{"compound": "low-density amorphous InGaZnO4 (5.53 g/cm³)", "system": "O atom (bonded to 1 In, 1 Ga and 2 Zn; 2.60 Å from the defect) at interstitial H (charge -1; as H on metal; nearest metals Zn at 1.8 Å, In at 1.9 Å, Zn at 2.5 Å, Ga at 2.8 Å and In at 3.1 Å)", "method": "HSE06 on r2SCAN geometries", "remark": "such values missed their lab check; a learned potential made the glass; usually not the lowest form at this charge", "¹⁷O NMR quadrupolar coupling parameter C_Q [MHz]": 3.93}